Simulation summary

Within RPBE//r2SCAN+rVV10, the etch step (*Si)2(*SiH)SiH + HCl(g) → (*Si)2SiHCl + *SiH2 (HCl breaking the Si-Si dimer bond; biaxially strained by -2%) on Si(100)-(2×1), with one H on each dimer atom (1.14 nm² cell) (remark: not checked against measurements) is found to have a ΔE<sub>ads</sub> prior to reaction (< 0 when bound) of 0.07 eV and an E<sub>rxn</sub> (product minus isolated reactants) of -0.35 eV.
The reaction Ge-O-H* + HfCl4 → Ge-O-HfCl3* + HCl (next cycle's ligand exchange; following O-H* + GeCl4 → O-GeCl3* + HCl and then O-GeCl3* + H2O → O-GeCl2(OH)* + HCl and then O-GeCl2(OH)* + H2O → O-GeCl(OH)2* + HCl and then O-GeCl(OH)2* + H2O → O-Ge(OH)3* + HCl; the grafted Ge is bonded to one O of the surface) on α-cristobalite SiO<sub>2</sub>(101) with single silanols (one OH per surface Si) at 4.9 per nm² (1.63 nm² cell) was studied in RPBE//r2SCAN+rVV10 (remark: not checked against measurements), where its adsorption energy of the reactant before it reacts (negative values mean binding) equals -0.16 eV, its energy of the separated products relative to the separated reactants equals 0.27 eV, its reaction energy from separated reactants to separated products, best site found equals 0.42 eV, its product-complex energy relative to the separated reactants (products adsorbed, not yet desorbed) equals 0.43 eV and its desorption energy E<sub>des</sub> (gaseous product) equals -0.17 eV.
The etch step PF3(g) → F (on 1 Hf) + PF2 (on 2 Hf and 1 O) (PF3 breaking its P-F bond) on clean m-HfO<sub>2</sub>(-111) (1.31 nm² cell) was studied in ωB97M-V//r2SCAN+rVV10 (remark: not checked against measurements; the path starts from an adduct), where its ΔE<sub>ads</sub> before reaction (negative if bound) equals -1.43 eV.
The reaction N-SiH2I* + H → N-SiH2* + HI (ligand's removal by a hydrogen atom; following N-H* + SiH2I2 → N-SiH2I* + HI; the grafted Si is bonded to one NH of the surface) on β-Si<sub>3</sub>N<sub>4</sub>(0001) with respective NH<sub>2</sub> and NH surface densities of 6.0 and 6.0 nm⁻² (1.50 nm² cell) was studied in HSE06-D3(BJ)//r2SCAN+rVV10 with a ωB97M-V cluster correction (remark: not checked against measurements; no other adsorption site was searched), where its ΔE<sub>ads</sub> of the pre-reaction complex (negative when bound) equals -0.03 eV.
Within HSE06-D3(BJ)//r2SCAN+rVV10, the reaction SiH2Cl2(g) → SiHCl2* + H* (dissociative adsorption; SiHCl2 goes to the C atom and H to the Si atom) at two bonded surface atoms (bare Si and bare C) on otherwise H-covered 4H-SiC(11-20) (1.07 nm² cell) (remark: not checked against measurements) is found to have an adsorption energy of the reactant before it reacts (negative values mean binding) of -0.68 eV and an energy change on going from the separated reactants to the product of -2.78 eV.
Within RPBE//r2SCAN+rVV10, the reaction Mg(C5H5)2(g) → MgC5H5* + C5H5* (dissociative adsorption; MgC5H5 goes to the N atom and C5H5 to the Al atom) at two top atoms that surface each other across a trough (bare Al and bare N) on clean AlN (11-20) (1.07 nm² cell) (remark: not checked against measurements; crowded by its periodic images) is found to have an adsorption energy of the reactant before it reacts (negative values mean binding) of -0.22 eV.
The reaction Si-H* + AlMe3 → Si-AlMe2* + CH4 (ligand exchange on a hydrogen-ended surface) on H-terminated Si<sub>0.5</sub>Ge<sub>0.5</sub>(100)-(2×1) with one H per dimer atom (1.22 nm² cell) was studied in RPBE//r2SCAN+rVV10 (remark: not checked against measurements; one random arrangement of the alloy), where its adsorption energy of the reactant before it reacts (negative values mean binding) equals 0.24 eV, its energy of the separated products relative to the separated reactants equals -0.44 eV, its product-complex energy relative to the separated reactants (products adsorbed, not yet desorbed) equals -0.23 eV and its desorption energy E<sub>des</sub> (gaseous product) equals -0.22 eV.
Within RPBE//r2SCAN+rVV10, the reaction PH2C(CH3)3(g) → PHC(CH3)3* + H* (dissociative adsorption; PHC(CH3)3 goes to the In atom and H to the P atom) at the two atoms of one dimer (bare In and bare P) on clean InP(001)-2×4 with mixed dimers (2.77 nm² cell) (remark: not checked against measurements) is found to have an adsorption energy of the reactant before it reacts (negative values mean binding) of -0.06 eV and an energy change on going from the separated reactants to the product of -0.28 eV.
Within r2SCAN+rVV10, the etch step (*Ge)3GeF + H2O(g) → (*Ge)2GeF(OH) + *GeH (H2O breaking the Ge-Ge back bond) on (111)-oriented germanium in which every top surface atom carries one H atom (1.25 nm² cell) (remark: not checked against measurements) is found to have a ΔE<sub>ads</sub> prior to reaction (< 0 when bound) of -0.31 eV and an E<sub>rxn</sub> (product minus isolated reactants) of 0.50 eV.